a-Si₃N₄ with 4.3 NH₂/nm² and 4.3 NH/nm², reaction [C2H2N3]* + HfCl4 → Cl* + [C2H2N3]HfCl3 at a full inhibitor layer of 1,2,4-triazole (bound by triazole + NH2* → C2H2N3* + NH3; 3.4 per nm²), less one molecule per cell,, surface cell area 1.16 nm², p = 10 Pa
functional: transition-state theory on rev-vdW-DF2//r2SCAN+rVV10
remark: not checked against measurements; from a constrained structure, not a true saddle; its edge-sharing tetrahedra may be unusually reactive; one patch of a glass that a learned potential made; the slab has a lower form; with estimated vibrations
Arrhenius activation energy of the reaction from the adsorbed state (250 °C): 2.25 eV
log10 of the rate constant of the reaction from the adsorbed state in s⁻¹ (250 °C): -8.6
log10 of the reverse rate constant in s⁻¹ (250 °C): 3.6
log10 of the reaction probability per collision (250 °C): -8.1

OH-terminated amorphous SiO₂ (4.1 OH nm⁻²), reaction O-H* + HfCl4 → O-HfCl3* + HCl at a full inhibitor layer of bis(dimethylamino)dimethylsilane (bound by SiMe2(NMe2)2 + H* → SiC4H12N* + C2H7N; 2.1 per nm²), less one molecule per cell,, surface cell area 1.45 nm², p = 10 Pa
functional: transition-state theory on rev-vdW-DF2//r2SCAN+rVV10
remark: not checked against measurements; an unconfirmed saddle; one patch of a glass that a learned potential made; the reference layer relaxed to a lower form; the slab has a lower form; with estimated vibrations
Arrhenius activation energy of the reaction from the adsorbed state (250 °C): 0.61 eV
log10 of the rate constant of the reaction from the adsorbed state in s⁻¹ (250 °C): 7.2
log10 of the reaction probability per collision (250 °C): -2.8

OH-terminated amorphous HfO₂ (6.7 OH nm⁻²), reaction MoOF4 → MoOF3* + F*, surface cell area 1.19 nm², p = 10 Pa
functional: transition-state theory on r2SCAN+rVV10
remark: this method missed its lab check on sticking probabilities; a higher saddle may lie on the way; includes a rearrangement of the surface; one patch of a glass that a learned potential made; other bonds change too; the adsorbed molecule has a nearly broken bond
Arrhenius activation energy of the reaction from the adsorbed state (250 °C): 0.93 eV
log10 of the prefactor of the reaction from the adsorbed state in s⁻¹ (250 °C): 13.8
log10 of the rate constant of the reaction from the adsorbed state in s⁻¹ (250 °C): 4.9
log10 of the forward rate per site in s⁻¹, ignoring the reverse reaction (250 °C): 4.1

model native oxide of Cu: Cu₂O(100), bridging OH coverage 5.6 per nm², reaction O-H* + HfCl4 → O-HfCl3* + HCl at a full inhibitor layer of (dimethylamino)trimethylsilane (bound by SiMe3(NMe2) + H* → SiC3H9* + C2H7N; 2.8 per nm²), less one molecule per cell,, surface cell area 1.43 nm², p = 10 Pa
functional: transition-state theory on rev-vdW-DF2//r2SCAN+rVV10
remark: not checked against measurements; with estimated vibrations
Arrhenius activation energy of the reaction from the adsorbed state (250 °C): 1.06 eV
log10 of the rate constant of the reaction from the adsorbed state in s⁻¹ (250 °C): 2.9
log10 of the reverse rate constant in s⁻¹ (250 °C): 11.1
log10 of the reaction probability per collision (250 °C): -2.3

TiN(111) capped by 1 ML O in the next-layer N positions, with one in three O bearing H, reaction O-H* + MoO2Br2 → O-MoO2Br* + HBr, surface cell area 0.93 nm², p = 10 Pa
functional: transition-state theory on rev-vdW-DF2//r2SCAN+rVV10
remark: this method missed its lab check on sticking probabilities; crowded by its periodic images; the adsorbed molecule is an ion; the path was followed in a higher electronic state
Arrhenius activation energy of the reaction from the adsorbed state (250 °C): 0.86 eV
log10 of the rate constant of the reaction from the adsorbed state in s⁻¹ (250 °C): 4.3

W(110) (clean surface), reaction MoF6 → MoF5* + F* at a full inhibitor layer of acetylacetone (enol) (bound by Hacac → C5H7O2* + ½ H2; 2.7 per nm²), surface cell area 1.48 nm², p = 10 Pa
functional: transition-state theory on optB88-vdW//r2SCAN+rVV10
remark: not checked against measurements; each molecule is taken to wait as the bound ion; from a constrained structure, not a true saddle; the adsorbed precursor is ionized, so this holds only at about one per cell; the inhibitors move aside, over an unknown barrier; the rate leaves out the wait in a deeper state, so may be far too fast; the top may be a constrained point on the way into the layer; with estimated vibrations
Arrhenius activation energy of the reaction from the adsorbed state (400 °C): 0.81 eV
log10 of the rate constant of the reaction from the adsorbed state in s⁻¹ (400 °C): 6.1
log10 of the forward rate per site in s⁻¹, ignoring the reverse reaction (400 °C): 3.8

bare Ru(0001), reaction Ru(EtCp)2 → C14H17Ru* + H* (by C-H scission; Ru(EtCp)2 = bis(ethylcyclopentadienyl)ruthenium) at a full inhibitor layer of aniline (bound by aniline → C6H6N* + ½ H2; 1.9 per nm²), less one molecule per cell,, 1.57 nm² cell, gas at 10 Pa
functional: transition-state theory on optB88-vdW//r2SCAN+rVV10
remark: not checked against measurements; with estimated vibrations
Arrhenius activation energy of the reaction from the adsorbed state (250 °C): 0.52 eV
log10 of the rate constant of the reaction from the adsorbed state in s⁻¹ (250 °C): 8.0
log10 of the reverse rate constant in s⁻¹ (250 °C): 6.7
log10 of the reaction probability per collision (250 °C): 0.0

amorphous Al₂O₃ slab terminated by 7.2 F per nm², reaction F* + MoOCl4 → Cl* + MoOFCl3, surface cell area 1.11 nm², p = 10 Pa
functional: transition-state theory on HSE06-D3(BJ)//r2SCAN+rVV10
remark: r2SCAN+rVV10 missed its lab check on sticking probabilities; a lower path may exist; includes a rearrangement of the surface; one patch of a glass that a learned potential made; the slab has a lower form
Arrhenius activation energy of the reaction from the adsorbed state (250 °C): 0.99 eV
log10 of the rate constant of the reaction from the adsorbed state in s⁻¹ (250 °C): 2.2